HSE03 gives NbW3Se5Te3 (Cm) a density of states within about 0.4 eV of the Fermi level of 0.353 states/eV per atom. PBEsol predicts that v_Nb× in VTa2NbC4 (I-4m2, no. 119) (32-atom supercell) has a density of states within about 0.4 eV of the Fermi level of 0.364 states/eV per atom. PBEsol gives a V2NiCu(110) slab (P4/mmm, no. 123) (thickness t = 7.0 Å) a work function of 4.34 eV. r²SCAN+D4 gives Ag_Cu in Li5CuO4 (C2/m, no. 12) (1/7 substitution) a substitution energy of 1.26 eV.